Formula  Space group  Case  experiment  Method  Remark  Result
SrAl2ZrO6  P4/mmm  on the lattice of BaAl2ZrO6  -  DFT-PBE  -  calculated band gap 1.65 eV
GaAlO$_{3}$  Cm  -  -  PET-OMAD-S (machine-learned potential)  -  volume 10.0 Å³ per atom
trigonal Mg$_{3}$As$_{2}$  -  +1% biaxial strain in the (10-10) plane  -  DFT-PBEsol  -  lowest optical phonon at the zone centre (negative if imaginary) 106.8 cm⁻¹
cuprite Cu$_{2}$O  -  -  -  PET-OMat-S (machine-learned potential)  -  lowest optical phonon at the zone centre (negative if imaginary) 43.60 cm⁻¹
V2STe2  P3m1  -3.6% biaxial strain in the (0001) plane  -  DFT-r2SCAN  doubtful: the cells may be in different spin or electronic states, so their differences needn't come from the stated change  density of states within about 0.4 eV of the Fermi level 0.551 states/eV per atom; largest spin moment on one atom 1.835 μB
Ca$_{2}$ScTaO$_{6}$  P4/mmm  -  -  SevenNet-0 (machine-learned potential)  -  volume 13.2 Å³ per atom
fluorite-type CoSi$_{2}$  Fm-3m  +3% biaxial strain in the (001) plane  unstrained CoSi2 (cubic, Fm-3m): density = 4.95 g/cm³  DFT-PBEsol  -  density 4.927 g/cm³; mean distance to the nearest neighbour 2.329 Å; shortest distance from Si to its first shell of neighbours 2.329 Å; longest distance from Si to its first shell of neighbours 2.329 Å; strain normal to the (001) plane -3.212 %
Na$_{2}$SiO$_{3}$  Cmc2$_{1}$  -2.4% biaxial strain in the (010) plane  -  revPBE  doubtful  hole mass (harmonic mean over directions) 3.267 m_e
B$_{3}$N$_{2}$P  Imm2  +0.8% uniaxial strain along [100]  -  DFT-r2SCAN  -  volume 7.8 Å³ per atom
K$_{2}$As$_{4}$S$_{7}$  C2/c  -  -  MS2  -  hole mass (harmonic mean over directions) 1.665 m_e
WMoN2  P3m1  +2.4% uniaxial strain along [11-20]  -  DFT-PBE  -  density of states within about 0.2 eV of the Fermi level 0.363 states/eV per atom; energy relative to the unstrained cell 9.157 meV/atom; uniaxial stress, positive in tension 11.34 GPa
YScO$_{3}$  P3m1  at 4.5 GPa  YScO3 (amorphous): band gap = 6.0 eV (film)  GW (G0W0@PBE)  -  calculated band gap 5.66 eV
Cu$_{3}$AsS$_{4}$  P-43m  -  Cu3AsS4 (enargite, Pmn21): density = 4.5 g/cm³ (specific gravity)  DFT-r2SCAN  -  density 3.612 g/cm³; mean distance to the nearest neighbour 2.264 Å; lattice constant a 5.657 Å; mean distance from the As site to its 4 nearest neighbours 2.197 Å
AgAlSeTe  Cc  -2.4% biaxial strain in the (001) plane  -  revPBE+D3(BJ)  -  calculated smallest direct gap 1.147 eV
Pb$_{3}$HfTi$_{2}$O$_{9}$  Pmm2  -  -  SCAN  doubtful: it includes the strain energy of another functional's geometry  formation energy -2.68 eV per atom
PtPdNi$_{2}$Si$_{4}$  Pm  +0.75% uniaxial strain along [010]  -  DFT-PBE  -  density of states within about 0.2 eV of the Fermi level 0.237 states/eV per atom